[r2SCAN] Ba3Mg2Au4 (C2/m): electric field gradient Vzz at Mg = -0.42 ×10²¹ V/m², ηQ(Mg) = 0.65, Mg quadrupolar coupling magnitude = 2.01 MHz, position of the highest-frequency peak in the magnesium NQR spectrum = 0.564 MHz
[r²SCAN+rVV10] Ba2Au2BiSb (P-6m2): solar-weighted absorptance of an optically thick sample = 56 %, VLT (10 nm film) = 24 %, hyperbolic bandwidth = 0.00 eV, average interband contribution to Im(ε) in the 800–2500 nm range = 9.3